{"compound": "MgHg3Zn2S6", "space_group": "P3m1", "system": "-0.75% uniaxial strain along [0001]", "method": "PBE", "mean transverse normal strain [%]": 0.257}
{"compound": "SnHfSi2O8", "space_group": "Imm2, no. 44", "system": "biaxially strained by +0.8% in the (001) plane", "method": "r²SCAN", "electron effective mass [mₑ]": 0.35}
{"compound": "MgCdZn2S4", "space_group": "P3m1, no. 156", "system": "uniaxially strained by +1.5% along [11-20]", "method": "PBE", "lattice parameter a [Å]": 3.967, "length of lattice vector c [Å]": 13.02, "density ρ [g/cm³]": 3.665, "mean distance to the closest neighbouring atom [Å]": 2.397, "minimum first-shell distance around Zn [Å]": 2.346, "maximum first-shell Zn–neighbour separation r_max [Å]": 2.419}
{"compound": "InGa2Al2As5", "space_group": "I-4m2, no. 119", "system": "+3% equibiaxial strain in (001), other strain components zero", "method": "PBEsol", "remark": "doubtful: the gap is so narrow that the bands may be inverted", "reciprocal of the direction-averaged inverse hole effective mass [mₑ]": 0.052}
{"compound": "BiGaO3", "space_group": "R-3, no. 148", "method": "revPBE", "remark": "doubtful: it relaxed to a cell whose proportions differ from the given one's by over 8%", "reciprocal of the direction-averaged inverse hole effective mass [mₑ]": 1.291}
{"compound": "indium monoarsenide", "system": "[001]–[110] shear strain: +4.5%", "method": "GFN1-xTB (tight binding)", "E(ε) − E(0) [meV/atom]": 3.307, "τ_shear [GPa]": 0.852}
{"compound": "Cu2GaAlS4", "space_group": "I-4, no. 82", "system": "biaxially strained by +2.25% in the (001) plane", "method": "PBE+D3(BJ)", "electron effective mass [mₑ]": 0.17}
{"compound": "Sr2TiSnO6", "space_group": "I4/m", "system": "+3% uniaxial strain along [001]", "method": "SevenNet-l3i5 (machine-learned potential)", "E(ε) − E(0) [meV/atom]": 6.944, "uniaxial stress (+ tensile, − compressive) [GPa]": 5.530}
{"compound": "L11 NiCu", "system": "external pressure of 1.5 GPa", "method": "AM05", "average DOS within approximately ±0.2 eV of the Fermi level [states/eV per atom]": 0.842, "Fermi-surface average of vF [10⁵ m/s]": 3.500}
{"compound": "Ge6SSe3Te2", "space_group": "Cm, no. 8", "method": "HSE03", "theoretical Eg (direct) [eV]": 0.455}
{"compound": "GeSi3", "space_group": "P3m1, no. 156", "system": "external pressure of 8 GPa", "method": "GFN1-xTB (tight binding)", "cell volume per atom [Å3/atom]": 20.9}
{"compound": "ScNbPS2", "space_group": "R3m, no. 160", "system": "-1.5% equibiaxial strain in (0001), other strain components zero", "method": "PBE+D3(BJ)", "mean distance to the closest neighbouring atom [Å]": 2.472, "minimum first-shell distance around P [Å]": 2.510, "maximum first-shell P–neighbour separation r_max [Å]": 2.635}
{"compound": "MgCdHfGeO6", "space_group": "R3, no. 146", "method": "r²SCAN", "cell volume per atom [Å3/atom]": 11.0}
{"compound": "MnGaSe2Br", "space_group": "P2/m, no. 10", "method": "PBE", "remark": "not the ground state; doubtful: it includes the strain energy of another functional's geometry", "ΔEf [eV/atom]": -0.34}
{"compound": "Cu2PbO2", "space_group": "C2/c, no. 15", "system": "biaxially strained by -2.25% in the (010) plane", "method": "PBE", "E(ε) − E(0) [meV/atom]": 4.257, "average in-plane stress (tensile positive) [GPa]": -1.850}
{"compound": "Ti3ZrSi4", "space_group": "Pmmm, no. 47", "system": "+1.6% equibiaxial strain in (010), other strain components zero", "method": "PBEsol", "average DOS within approximately ±0.2 eV of the Fermi level [states/eV per atom]": 0.566, "E(ε) − E(0) [meV/atom]": 8.053, "average in-plane stress (tensile positive) [GPa]": 5.186}